Calculated properties

We ran LAK on r2SCAN geometries on an O atom (bonded to 3 In and 1 Zn at 1.97 to 2.29 Å) in amorphous InGaZnO4 generated with a cooling rate of 3 K/ps (pristine, quenched model 1) (remark: such values missed their lab check; a learned potential made the glass) and found that its quadrupole coupling C_Q of ¹⁷O is 1.49 MHz.